DFT results

According to HSE06 on r2SCAN geometries, a Zn atom (bonded to 4 O; 3.62 Å from the defect) at an O vacancy (charge 0; the missing O was bonded to 2 In and 2 Zn; nearest metals In at 1.5 Å, In at 2.0 Å, Zn at 2.5 Å, Zn at 2.9 Å and Zn at 3.0 Å) in amorphous ternary oxide containing indium and zinc in a mole ratio of 1 to 3 (remark: such values missed their lab check; a learned potential made the glass; includes a lasting rearrangement of the glass) has a zinc-67 quadrupolar coupling C_Q of -11.5 MHz. At the r²SCAN level, an O atom (bonded to 3 Ga; 2.57 Å from the defect) at interstitial H (charge -1; as H on metal; nearest metals Ga at 1.6 Å, Ga at 1.8 Å, Zn at 2.8 Å, Ga at 3.1 Å and In at 3.2 Å) in amorphous multicomponent oxide with In, Ga and Zn cations in a mole ratio of 1:4:1 (remark: not checked against measurements; a learned potential made the glass; usually not the lowest form at this charge; without the cell's charged background, about 0.2 eV higher per unit of positive charge; with the core hole its sign may differ) shows a ΔE<sub>B</sub>(O 1s, initial state) with respect to the pristine-film O average of -0.09 eV and an O 1s BE shift (initial state only, same atom, defective minus pristine) of -0.06 eV. According to GGA-PBEsol, polar orthorhombic ZrO<sub>2</sub> (S.G. 29, Pca21), 1.56% O site vacancies, uncompensated ((111)-oriented film under -2% in-plane biaxial strain, Zr<sub>32</sub>O<sub>63</sub> cell, homogeneous polarization reversal in which the polar layers become spacers and the spacers become polar) (remark: not checked against measurements) has a ΔE<sub>sw</sub> (switching barrier) of 31.9 meV per formula unit, an energy difference between the reversed and initial states at fixed dopant positions of 6.8 meV per formula unit and a spontaneous polarization P<sub>s</sub> (half the switched charge along c) of 59.3 μC/cm². According to r²SCAN, an O atom (bonded to 3 In and 1 Zn; 3.50 Å from the defect) at interstitial H (charge +1; as a hydroxyl; nearest metals In at 2.6 Å, In at 2.6 Å, In at 2.6 Å, Ga at 2.7 Å and In at 2.8 Å) in amorphous multicomponent oxide with In, Ga and Zn cations in a mole ratio of 3:1:1 (remark: such values missed their lab check; a learned potential made the glass; includes a lasting rearrangement of the glass) has a ¹⁷O quadrupolar coupling constant C_Q of 2.27 MHz and a η<sub>Q</sub> of 0.82.